DFT results

Task: estimate the PBEsol result for orthorhombic ordered Sr0.75Ca0.25Si2 in C222.
Answer: mixing energy relative to SrSi2 and CaSi2 in the I41/amd structure 3.851 meV/atom

Q: What does SCAN give for SrCa3Si8 in C222 (remark: doubtful: it includes the strain energy of another functional's geometry)?
A: The mixing energy relative to SrSi2 and CaSi2 in the I41/amd structure is 5.510 meV/atom.